DFT results

amorphous InGaZnO4 of low density (5.24 g/cm³), O atom (bonded to 2 In and 2 Ga; 2.77 Å from the defect) at an O vacancy holding one H (charge -1; as H on metal; the missing O was bonded to 2 Ga and 1 Zn; nearest metals Ga at 2.0 Å, Ga at 2.2 Å, In at 2.6 Å, Zn at 2.6 Å and Ga at 3.3 Å) by HSE06 on r²SCAN geometries (remark: such values missed their lab check; a learned potential made the glass; it may ionize in a larger cell; metals trap two of the electrons, and in HSE06 such forms are almost never as stable as charge +1) → C_Q (e²qQ/h) of ¹⁷O 2.43 MHz